Computed values

Rh(100): cyclo[CCHCH2CHCHCHCHCH]* → cyclo[CCCH2CHCHCHCHCH]* + H* by harmonic transition-state theory on optB88-vdW//rev-vdW-DF2 (remark: the same calculation in rev-vdW-DF2 missed its lab check on barriers) -> log10 kf(200 °C) in s⁻¹ 8.6, log10 kf(300 °C) in s⁻¹ 9.4, log10 kf(400 °C) in s⁻¹ 10.0, log10 of the reverse rate coefficient in s⁻¹ per surface site at 300 °C, for unit coverages of the reacting species 7.3
reaction Ir(C2H4)2(Cp)* → Ir(C2H4)2* + (Cp)* on Ir(211) precovered with 7.7 NH per nm², 1.82 nm² cell by harmonic transition-state theory on r²SCAN+rVV10//rev-vdW-DF2 (remark: the same calculation in rev-vdW-DF2 missed its lab check on clean surfaces' barriers; an adsorbate's ring lies on the surface, and has nearly left its metal; may be too fast, as any rise to the separated fragments isn't counted) -> log10 kf(200 °C) in s⁻¹ 11.6, log10 kf(300 °C) in s⁻¹ 11.9, log10 kf(400 °C) in s⁻¹ 12.2
reaction Ru(dmbd)(CO)3* + O* → Ru(CH3C(CH)C(CH2)CH3)(CO)3* + OH* on Ru(10-15), dmbd: 2,3-dimethylbutadiene by harmonic transition-state theory on optB88-vdW//rev-vdW-DF2 (remark: the same calculation in rev-vdW-DF2 missed its lab check on barriers; the barrier may be far too high, as the path may not begin at the reactant's lowest pose) -> log10 of the forward rate constant in s⁻¹ at 200 °C, per site at unit coverages -3.9, log10 of the forward rate constant in s⁻¹ at 300 °C, per site at unit coverages -0.9, log10 of the forward rate constant in s⁻¹ at 400 °C, per site at unit coverages 1.3, log10 of the reverse rate coefficient in s⁻¹ per surface site at 300 °C, for unit coverages of the reacting species -5.0
surface reaction Ti(CH3)Cl3* → Ti(CH2)Cl3* + H* on the silicon-terminated (111) face of C54-phase TiSi2 at an initial CH3 coverage of 8.8 per nm², 1.36 nm² cell by harmonic transition-state theory on optB88-vdW//rev-vdW-DF2 (remark: the same calculation in rev-vdW-DF2 missed its lab check on clean surfaces' barriers; the surface itself rearranges; an adsorbed state may be short-lived; it may split as it lands; the layer rearranges into a higher form than its reference, and a lower one may exist; may include a further rebuilding of the surface; may be too fast, as any rise to the separated fragments isn't counted) -> log10 kf(200 °C) in s⁻¹ -13.3, log10 kf(300 °C) in s⁻¹ -9.2, log10 kf(400 °C) in s⁻¹ -6.2
the reaction SiH(CH3)3* → SiH(CH3)2* + CH3* on Mo(110) precovered with 5.3 Br per nm², 1.12 nm² cell by harmonic transition-state theory on rev-vdW-DF2 (remark: this method missed its lab check on clean surfaces' barriers; the layer rearranges into a higher form than its reference, and a lower one may exist; only an estimate, as no saddle converged; may be too fast, as any rise to the separated fragments isn't counted) -> log10 kf(200 °C) in s⁻¹ 4.6, log10 kf(300 °C) in s⁻¹ 5.7, log10 kf(400 °C) in s⁻¹ 6.5
reaction RuCl2(CO)3* → RuCl2(CO)2* + CO* on Al-terminated RuAl(100) precovered with 3.7 C2H5 per nm², 1.07 nm² cell by harmonic transition-state theory on optB88-vdW//rev-vdW-DF2 (remark: the same calculation in rev-vdW-DF2 missed its lab check on clean surfaces' barriers; the layer rearranges into a higher form than its reference, and a lower one may exist; may be too fast, as any rise to the separated fragments isn't counted) -> log10 kf(200 °C) in s⁻¹ 1.1, log10 kf(300 °C) in s⁻¹ 3.0, log10 kf(400 °C) in s⁻¹ 4.3
the reaction SiH3N(CH3)2* → N(CH3)2* + SiH3* on Si-terminated tetragonal MoSi2(112) precovered with 8.1 Cl per nm², 1.24 nm² cell by harmonic transition-state theory on optB88-vdW//rev-vdW-DF2 (remark: the same calculation in rev-vdW-DF2 missed its lab check on clean surfaces' barriers; the surface itself rearranges; the layer has a lower arrangement that the search missed; the layer rearranges into a higher form than its reference, and a lower one may exist; may include a further rebuilding of the surface; may be too fast, as any rise to the separated fragments isn't counted) -> log10 kf(200 °C) in s⁻¹ -25.5, log10 kf(300 °C) in s⁻¹ -19.2, log10 kf(400 °C) in s⁻¹ -14.8
reaction Al(N(CH3)2)2Cl* → Al(N(CH3)2)Cl* + N(CH3)2* on Al/Cu-terminated η2-CuAl(001) (axes b < c < a) by harmonic transition-state theory on r²SCAN+rVV10//rev-vdW-DF2 (remark: the same calculation in rev-vdW-DF2 missed its lab check on barriers; the barrier may be too low, as DFT didn't follow the whole path) -> log10 kf(200 °C) in s⁻¹ 2.4, log10 kf(300 °C) in s⁻¹ 4.4, log10 kf(400 °C) in s⁻¹ 5.8, log10 of the reverse rate coefficient in s⁻¹ per surface site at 300 °C, for unit coverages of the reacting species 7.6, log10 of the reaction probability per gas-surface collision at 300 °C 0.0
reaction Nb(CH3)3Cl2* → Nb(CH3)2Cl2* + CH3* on Si-terminated NbSi2(10-12) precovered with 6.5 CH3 per nm², 1.53 nm² cell by harmonic transition-state theory on r²SCAN+rVV10//rev-vdW-DF2 (remark: the same calculation in rev-vdW-DF2 missed its lab check on clean surfaces' barriers; the surface itself rearranges; the barrier may be far too high, as the path may not begin at the reactant's lowest pose; the saddle has no imaginary mode on a rigid slab; the layer rearranges into a higher form than its reference, and a lower one may exist; may include a further rebuilding of the surface; may be too fast, as any rise to the separated fragments isn't counted) -> log10 kf(200 °C) in s⁻¹ -10.0, log10 kf(300 °C) in s⁻¹ -6.9, log10 kf(400 °C) in s⁻¹ -4.8
the reaction Ni(PF3)4* → Ni(PF3)3* + PF3* on Ni/Si-terminated NiSi(111) precovered with 3.9 CH3 per nm², 1.54 nm² cell by harmonic transition-state theory on RPBE//rev-vdW-DF2 (remark: the barrier may be too high, as the path starts above the reactants' lowest state; may be too fast, as any rise to the separated fragments isn't counted; the reactant is unbound in this method, so this means little) -> log10 kf(200 °C) in s⁻¹ -15.3, log10 kf(300 °C) in s⁻¹ -10.6, log10 kf(400 °C) in s⁻¹ -7.3
cleavage of SiH4* into SiH3* + H* on a CoSi2(111) slab terminated by Si and pre-covered by 3.4 acac per nm², 1.49 nm² cell, acac: acetylacetonate by harmonic transition-state theory on rev-vdW-DF2 (remark: this method missed its lab check on clean surfaces' barriers; the surface itself rearranges; the layer rearranges into a lower form than its reference; the layer has a lower arrangement that the search missed; counts from the reactant's rearranged layer; the top may be too high, as its layer is in a higher form than the reactant's) -> log10 kf(200 °C) in s⁻¹ -5.0, log10 kf(300 °C) in s⁻¹ -2.4, log10 kf(400 °C) in s⁻¹ -0.6
AlH2Cl* → AlHCl* + H* on Al/Cu-terminated θ-CuAl2(101) by harmonic transition-state theory on r²SCAN+rVV10//rev-vdW-DF2 (remark: the same calculation in rev-vdW-DF2 missed its lab check on barriers) -> log10 kf(200 °C) in s⁻¹ 12.2, log10 kf(300 °C) in s⁻¹ 12.3, log10 kf(400 °C) in s⁻¹ 12.4, log10 of the reverse rate coefficient in s⁻¹ per surface site at 300 °C, for unit coverages of the reacting species 9.2, log10 of the reaction probability per gas-surface collision at 300 °C 0.0
reaction Si(CH3)3(OCH(CH2N(CH3)2)(CH3))* → Si(CH3)2(OCH(CH2N(CH3)2)(CH3))* + CH3* on Ni(111) by harmonic transition-state theory on rev-vdW-DF2 (remark: this method missed its lab check on barriers) -> log10 kf(200 °C) in s⁻¹ -6.7, log10 kf(300 °C) in s⁻¹ -3.5, log10 kf(400 °C) in s⁻¹ -1.2, log10 of the reverse rate coefficient in s⁻¹ per surface site at 300 °C, for unit coverages of the reacting species -7.1, log10 of the reaction probability per gas-surface collision at 300 °C -10.4
COH* dissociation into OH* and C* on Si-terminated HfSi(210), cell axes b < c < a by harmonic transition-state theory on rev-vdW-DF2 (remark: this method missed its lab check on barriers) -> log10 kf(200 °C) in s⁻¹ 6.9, log10 kf(300 °C) in s⁻¹ 8.0, log10 kf(400 °C) in s⁻¹ 8.8
AlH2(acac)* → AlH2* + acac* on the Al-terminated Ni2Al3(10-11) surface, acac: acetylacetonate by harmonic transition-state theory on rev-vdW-DF2 (remark: this method missed its lab check on barriers; a bond is so stretched that an adsorbate may be little more than its pieces; the saddle has no imaginary mode on a rigid slab; the barrier may be far too high, as the path may not begin at the reactant's lowest pose) -> log10 kf(200 °C) in s⁻¹ 4.6, log10 kf(300 °C) in s⁻¹ 6.1, log10 kf(400 °C) in s⁻¹ 7.2
the reaction CH2CHCH* → C2H2* + CH2* on Al-terminated NiAl(100) by harmonic transition-state theory on rev-vdW-DF2 (remark: this method missed its lab check on barriers) -> log10 kf(200 °C) in s⁻¹ 0.7, log10 kf(300 °C) in s⁻¹ 2.9, log10 kf(400 °C) in s⁻¹ 4.5, log10 of the reverse rate coefficient in s⁻¹ per surface site at 300 °C, for unit coverages of the reacting species -1.3